Computed values

r2SCAN+rVV10 predicts that the etch step (*O)3Si(OH) + HF(g) + NH3(g) → (*O)3SiF + H2O(g) + NH3(g) (HF replacing OH, with NH3 as the proton's relay) on amorphous SiO2 with 2.1 OSiMe3 and 2.1 OH per nm² (at the Si that starts bonded to O at 1.60, O at 1.61, O at 1.62 and O at 1.65 Å, whose 1.62 Å bond breaks, 1.45 nm² cell) (remark: one patch of a glass that a learned potential made; one site of one small amorphous model) has a ZPE correction to ETS (referenced to the separated reactants) of 0.23 eV and a zero-point energy correction to the reaction energy from separated reactants to separated products of 0.01 eV.

DD-PBE0 on HSE06 geometries predicts that the Zr-Ti pair (Zr_Hf–Ti_Hf) in HfO₂ (hafnium oxide) (#29) (charge -2, spin 1, about C1 symmetry, nucleus: Zr with 7 O at 2.03 to 2.35 Å, part of the defect, 3.67 Å from the atom with the most spin) (remark: hardly checked against measurements for such a metal; the electron may be partly the host's own; the isotropic part lacks core polarization) has a Zr-91 spin-dipolar hyperfine constant A_dip (A∥ = A_iso + 2A_dip) of -0.19 MHz.

RPBE predicts that Ti impurity at the Σ9 (114)[1-10] symmetric tilt grain boundary in face-centered cubic Ir (Γ = 1/1.25 atoms/nm²) (remark: only its sign in r2SCAN was checked against measurements; the parted cell's thin grains changed as it relaxed) has a change in ideal work of separation per segregant atom, Rice-Wang thermodynamic model, segregant at its most favourable site on either fracture surface (negative if embrittling) of -0.15 eV.

transition-state theory on RPBE with r2SCAN+rVV10's prefactor gives an individual S atom on the (110) surface of Cu (remark: the same calculation in r2SCAN+rVV10 missed its lab check on barriers) a single-path hopping rate in the most favourable direction at 25 °C of 5.9e+06 s⁻¹, a single-path hopping rate in the most favourable direction at 100 °C of 8.3e+07 s⁻¹, a single-path hopping rate in the most favourable direction at 250 °C of 1.7e+09 s⁻¹ and a single-path hopping rate in the most favourable direction at 400 °C of 8.8e+09 s⁻¹.

HISS gives F_O in a-InGaZnO₄ (O site originally coordinated by Ga (1.83 Å) and three In (2.11, 2.18 and 2.27 Å)) (remark: a learned potential made the glass; not checked against measurements; one site in one model) a Fermi level, counted upwards from the conduction band minimum, at which the ion takes two electrons and parts into a neutral O vacancy and a distant ion (charge +1) of 0.11 eV.

r2SCAN with half a core hole predicts that an O atom (of a hydroxyl; neighbours Ga at 1.88 Å (which has 5 O), Zn at 1.96 Å (4 O); H at 1.002 Å; 1.0 Å from the defect) at interstitial H (charge +1; as a hydroxyl; nearest metals Zn at 2.3 Å, Ga at 2.3 Å, Zn at 2.8 Å, Ga at 2.9 Å and Ga at 3.0 Å) in amorphous 1:3:2 indium-gallium-zinc oxide (remark: such values missed their lab check; a learned potential made the glass; includes a lasting rearrangement of the glass) has a chemical shift of the O K absorption edge onset vs. the same atom with the defect absent of 1.44 eV and a shift in the center of gravity of the O K-edge absorption relative to the same atom without the defect of 1.15 eV.

r2SCAN ΔSCF on HSE06 geometries predicts that an O atom (bonded to 2 Si at 1.60 to 1.64 Å with an angle of 123°; 3.5 Å from the defect's centre; 5.9 Å into the amorphous SiO2 from the other interface) at an O vacancy (charge 0; 5.7 Å into the amorphous SiO2 from the interface) in a stack of amorphous SiO2 on amorphous InGaZnO4 (model 2) (remark: atoms' shifts narrowly missed their lab check; one small model of the interface; includes this model's interface dipole) has an O 1s BE shift (reference: mean peak position inside the amorphous InGaZnO₄, defect absent) of 1.37 eV.

harmonic transition-state theory on optB88-vdW//rev-vdW-DF2 gives the reaction SiH₄* → SiH₃* + H* on Si-terminated CoSi₂(111) precovered with 6.3 CH₂CHCH₂ per nm² (lateral cell area: 1.12 nm²) (remark: the same calculation in rev-vdW-DF2 missed its lab check on clean surfaces' barriers; the surface itself rearranges; the barrier may be too high, as the path starts above the reactants' lowest state; the layer rearranges into a higher form than its reference, and a lower one may exist; the search may have missed a lower arrangement of the layer; the barrier may be too low, as DFT didn't follow the whole path) a lg(k_fwd/s⁻¹) at 200 °C of -12.6, a lg(k_fwd/s⁻¹) at 300 °C of -8.5 and a lg(k_fwd/s⁻¹) at 400 °C of -5.6.

r2SCAN+rVV10//rev-vdW-DF2 gives the reaction CuCl* → Cu* + Cl* on Al-terminated θ-CuAl₂(001) precovered with 6.2 C₂H₅ per nm² (lateral cell area: 1.46 nm²) (remark: the same calculation in rev-vdW-DF2 missed its lab check on clean surfaces' barriers; the surface itself rearranges; the layer rearranges into a lower form than its reference; an adsorbed atom has sunk below the surface; the layer has a lower arrangement that the search missed) a reverse activation barrier from the separately adsorbed products of 1.47 eV.

r2SCAN predicts that an O atom (bonded to 2 In and 2 Zn at 1.99 to 2.29 Å) in In-Zn-O in the amorphous phase (In:Zn at. ratio 1:3) (quenched, defect-free, sample ID 7) (remark: such values missed their lab check; a learned potential made the glass) has a C_Q(¹⁷O) of 2.65 MHz and an asymmetry parameter η of the electric field gradient tensor of 0.59.

DD-RSH-CAM gives a Nb-for-B substitution (Nb_B) in Al₇BN₈ (#8) (ordered phase of the alloy) (remark: less sure for a partly filled d or f shell; the carriers may be the host's own; a charge may not be stable) an acceptor level (0/-) above Ev of 5.15 eV and an acceptor level (0/-) below Ec of 0.75 eV.

r2SCAN ΔSCF on r2SCAN+rVV10 geometries gives a surface Ti atom (bonded to 6 O, and to O of the adsorbate; 1.4 Å below the adsorbate-free surface's top heavy atom) beside adsorbed atomic O on clean anatase TiO₂(101) (θ = 0.86 nm⁻²) (remark: its calibration, in a metal, may not carry over; less sure for a transition metal in a compound) a Ti 2p3/2 BE (vs. E_vac of the adsorbate-free surface, one-point calibration to experiment) of 463.59 eV.

HSEsol gives the H-Ca pair (Hᵢ–Ca_Ga) in hexagonal gallium nitride (most stable geometry for each charge state) (remark: not checked against measurements) a lowest principal value of the elastic dipole tensor for q = +1, EF = E_VBM (positive = expansive) of 14.0 eV, an intermediate principal value of the elastic dipole tensor (positive = expansive) for charge state +1, Fermi level at the VBM of 19.0 eV and an elastic dipole tensor, max. principal value (q = +1, EF at VBM, > 0 for expansion) of 19.4 eV.

PBEsol predicts that W-site V impurity at the mixed dislocation (b = 1/2⟨111⟩, character angle 71°) in W (tungsten) (#229) (slip vector 1/2⟨111⟩ on (110), line sense along ⟨111⟩, one defect per 8.2 Å of dislocation length) has a nearest-neighbor distance of V in the bulk of 2.71 angstrom and a Löwdin partial charge of V in bulk material of 0.33 e.

ωB97M-V/C-PCM//B3LYP-D4 predicts that the aqueous cleavage of the Ge-Ge bond of GeH(OH)₂-GeH₃ (a cluster model of germanium) by acid hydrolysis with H₃O⁺ (3 more waters included explicitly, 1 mol dm⁻³ etchant, proceeds directly with no adduct) (remark: this method missed its lab check; in ωB97M-V/SMD it lies below a neighboring minimum, so is no barrier from that side; probably too high, as the hydronium must stay beside the bond) has a Gibbs free energy change from the isolated reactants to the second transition state (involving 2 H transfers) at 25 °C of 193.2 kJ mol⁻¹.

transition-state theory with Eckart tunneling on CCSD(T)//ωB97X-D3(BJ) predicts that the exchange reaction CoCl₂(g) + SiH₂I₂(g) → CoClI(g) + SiH₂ClI(g) (remark: not checked against measurements; its basis overbinds saddles with such heavy atoms, so the barrier is probably too low) has a log₁₀[k∞(100 °C)/(cm³ molec⁻¹ s⁻¹)] of -15.7, a log₁₀[k∞(200 °C)/(cm³ molec⁻¹ s⁻¹)] of -15.3, a log₁₀[k∞(300 °C)/(cm³ molec⁻¹ s⁻¹)] of -15.1 and a log₁₀[k∞(400 °C)/(cm³ molec⁻¹ s⁻¹)] of -14.9.

DD-RSH-CAM gives a Fe interstitial defect (Feᵢ) in tetragonal magnesium fluoride (remark: a lower state may be missing; the guest may have taken a host atom's site; this method missed its lab check) a lowest thermodynamically stable charge state of -2 e.

r2SCAN ΔSCF gives a Ga atom (with a share of the trapped electrons; neighbours O at 1.92, 2.03, 2.10 and 2.14 Å; nearest metal Ga at 2.52 Å; 2.58 Å from the defect) at an O vacancy holding one H (charge -1; as H on metal; the missing O was bonded to 3 Ga; nearest metals Ga at 2.0 Å, Ga at 2.0 Å, Ga at 2.6 Å, Ga at 2.7 Å and Ga at 3.0 Å) in glassy Ga₂O₃ (remark: not checked against measurements; a learned potential made the glass; metals trap two of the electrons; without the cell's charged background, about 0.2 eV higher per unit of positive charge) a Ga 2p BE shift vs. mean Ga BE of the defect-free film of -0.32 eV.

HSE06 on r2SCAN geometries gives Se on As's site at the As core of the 30° Shockley partial in GaAs (F-43m) (Burgers vector 1/6⟨112⟩, line along ⟨110⟩, glide plane (111), core structure: glide set, with its core atoms paired along the line, one defect per 16.0 Å of line) (remark: the same calculation in r2SCAN missed its lab check in Si; includes the potential of a charged line, which depends on the cell) a defect–dislocation interaction energy, attraction counted as positive, Fermi energy 0.12 eV above the valence band edge of -0.03 eV and a defect–dislocation interaction energy, attraction counted as positive, Fermi energy 0.93 eV above the valence band edge of 1.08 eV.

HSE06 ΔSCF on r2SCAN+rVV10 geometries predicts that a C atom (bonded to 2 F and C, and to O of the surface) of intact adsorbed hexafluorobutadiene on hydroxylated m-ZrO₂(-111) at a bridging OH coverage of 4.5 nm⁻² (θ = 0.75 nm⁻²) (remark: its lab check passed, but had no case like this) has a C 1s BE (vs. E_vac of the adsorbate-free surface, one-point calibration to experiment) of 295.87 eV.

r2SCAN with a full core hole gives an O atom (neighbours Zn at 1.99 Å (which has 4 O), In at 2.10 Å (5 O), In at 2.20 Å (5 O), In at 2.38 Å (5 O); 3.97 Å from the defect) at an O vacancy (charge +2; the missing O was bonded to 4 In; nearest metals In at 2.2 Å, In at 2.2 Å, In at 2.4 Å, In at 2.4 Å and In at 3.0 Å) in In-Zn-O in the amorphous phase (In:Zn at. ratio 5:1) (broadened by 1 eV, energy scale aligned to the experimental peak of ZnO) (remark: such values missed their lab check; a learned potential made the glass) a photon energy at which the O K-edge absorption cross section first reaches 0.25 Mb of 531.50 eV, a normalized first moment of the O K-edge XAS spectrum over 528–548 eV of 538.14 eV, an energy position of peak 1 of 2 in the O K-edge X-ray absorption near-edge structure of 533.4 eV and a photon energy of O K-edge absorption peak 2 of 2 of 538.3 eV.

r2SCAN+rVV10//rev-vdW-DF2 gives NiCl₂ on Ni/Si-terminated NiSi(111) in the presence of preadsorbed silicon (2.6 × 10¹⁴ atoms/cm²) (lateral cell area: 1.16 nm²) (remark: the same calculation in rev-vdW-DF2 missed its lab check on clean surfaces; it may split as it lands) an E_ads (negative if bound) of -3.43 eV and an adsorption energy relative to that on the clean surface (positive = destabilized) of 0.63 eV.

optB86b-vdW on r2SCAN geometries gives interstitial Rh in TiN (Fm-3m) (remark: not checked against measurements) a solution energy of Rh relative to bulk Rh of 9.37 eV.

HSE06 predicts that the vacancy-La pair (Vac_O–La_Zr) in ordered Hf₀.₅Zr₀.₅O₂ (#7) (O site, 1 Hf + 2 Zr neighbours at a mean 2.11 Å, net moment 1 μB at charge 0 and 0 μB at charge -1) (remark: such energies were too low in their lab check) has a vertical luminescence energy for conduction-band electron capture, initial defect charge 0 of 0.26 eV and a vertical excitation energy from the defect level to the CBM, initial charge state -1 of 1.91 eV.

TASK gives substitutional nitrogen (N_O) near the interface in an amorphous Al₂O₃-on-InGa₃Zn₂O₈ stack, both layers amorphous (6.3 Å into the a-InGa₃Zn₂O₈ from interface 1) (remark: one site in one model; a metastable level in HSE06; includes a wider rearrangement of the stack; its depth differs with its charge; the same calculation in HSE06 missed its lab check) a Fermi level above the amorphous InGa₃Zn₂O₈ VBM at which charge states +2 and +1 have equal formation energy of 1.44 eV.

r2SCAN predicts that the P-B pair (P_Si–B_Si) in hafnon (hafnium silicate) (charge 0, atom: O with 1 P at 1.54 Å and 2 Hf at 2.22 to 2.32 Å, 1.5 Å from the defect) has an O Bader charge q (ground state) of -1.48 e and a defect-induced change in the Bader charge on oxygen of 0.00 e.

HSE06 ΔSCF gives a Si atom (bonded to 3 Si at 2.33 to 2.38 Å; 2.3 Å from the defect's centre; 2.6 Å into the Si from the interface) at interstitial H (charge -1; 1.0 Å into the Si from the interface) in a stack of Si₃N₄ film on the Si(001) substrate (remark: atoms' shifts narrowly missed their lab check; one small model of the interface; the frozen core made Si's shifts 12% too large in test molecules) a Si 2p XPS chemical shift from the mean binding energy inside the defect-free silicon of -1.24 eV.

rev-vdW-DF2 on r2SCAN+rVV10 geometries predicts that the reaction Si-O + H2 → Si-H + H-O of one molecule with one Si-O bond in amorphous La2Si2O7 (mean over 3 typical bonds) (remark: barely checked against measurements; a learned potential made the glass; probably about 0.2 eV too low, to judge by coupled cluster on molecules; the search is unsure in glasses with a metal; at some sites the attacked bond doesn't fully break) has a saddle-point energy (isolated molecule + pristine glass taken as zero) of 2.49 eV.

ωB97X-V predicts that the WH₃Cl₂···AlH₂Cl product complex formed by gas-phase ligand exchange between WH₂Cl₃ and AlH₃ (total electron spin 1/2) has a scissile W–Cl bond distance of 4.43 angstrom, a W-Cl Mayer bond order (bond broken by the reaction) of 0.00, a scissile Al–H bond distance of 2.60 angstrom, an Al-H Mayer bond order (bond broken by the reaction) of 0.03, a W-H bond distance (bond that forms during the reaction) of 1.68 angstrom and a W-H Mayer bond order (bond formed by the reaction) of 0.93.

r2SCAN+rVV10 with HSE06 band edges gives Ru on Pb's site in rock-salt PbSe (Fm-3m) (remark: a charge may not be stable; this method missed its lab check) an upper limit of the stable charge-state range of 3 e.

RPBE predicts that interstitial C at the coincidence interface of C54 TiSi2(001) with N-terminated wurtzite AlN(000-1) (area per solute 0.79 nm², commensurate at 4:9 surface cells, twist angle of 0.1°, in-plane strains of 2.5% and 1.9% in AlN, lattice axes labelled a < b < c) (remark: not checked against measurements; an idealized interface, with no sites tried inside the AlN) has a minimum segregation energy over all sites, referenced to an interstitial site in bulk TiSi₂ (negative = attractive) of -2.16 eV.

transition-state theory on r2SCAN+rVV10 predicts that an isolated In adatom at a close-packed step edge of Ag(100) (remark: this method missed its lab check on barriers) has an intralayer hop rate per path on the terrace, 25 °C of 2.1e+06 s⁻¹, an intralayer hop rate per path on the terrace, 100 °C of 3.5e+07 s⁻¹, an intralayer hop rate per path on the terrace, 250 °C of 8.4e+08 s⁻¹ and an intralayer hop rate per path on the terrace, 400 °C of 4.9e+09 s⁻¹.